Calculated properties

[r2SCAN+rVV10 shifted to the HSE06 gap] KNa2Ag3Cl6 (C2/m): refractive index at long wavelengths = 1.79, electronic permittivity = 3.21, refractive index at 589 nm = 1.82, birefringence at long wavelengths = 0.023, birefringence at 589 nm = 0.025, Abbe number = 39
[r2SCAN+U shifted to the HSE06 gap] La2CoGaO6 (R-3): refractive index at 589 nm (across c) = 2.29, refractive index at 589 nm (along c) = 2.25